orthorhombic yttrium tritelluride (YTe₃) in Cmcm | r2SCAN+rVV10 | largest minus smallest principal plasma frequency 6.81 eV
Li2IrF in P63/mmc | r2SCAN+rVV10 | largest minus smallest principal plasma frequency 6.88 eV
Li5Ir4F in P63/mmc | r2SCAN+rVV10 | largest minus smallest principal plasma frequency 8.08 eV